Compound	Case	Functional	Shortest distance from the molecule's C to the surface's Mo [Å]	Shortest distance from the molecule's O to the surface's Mo [Å]	Elongation of the molecule's most stretched O-C bond on adsorption [%]	Net Bader charge of the adsorbed molecule [e]
Mo(110) (clean surface)	benzoic acid adsorbed, in-plane cell area 1.12 nm²	r²SCAN+rVV10	2.19	2.07	9	-1.68